Crystal, Space group, System, Theory, Remark, Result
hexagonal MgScGa(10-10), No. 194, thickness t = 12.3 Å, SCAN+rVV10, doubtful: it includes the strain energy of another functional's geometry, specific surface energy 1.8 J/m^2
BaSn2O3, Imma, "(001) surface, 15.4 Å film", DFT (PBEsol), -, conduction band minimum below the vacuum level 3.3 eV